Simulation summary

When an O dangling bond backed by a single Si near the interface of amorphous SiO2 deposited on monolayer MoS2 (2.4 Å deep in a-SiO2, measured from interface 2) is calculated with HISS (remark: one site in one model; shallow levels aren't counted), the stable charge with the Fermi level at the VBM of monolayer MoS2 is 0.00 e and the stable charge with the Fermi level at the CBM of monolayer MoS2 is -1 e.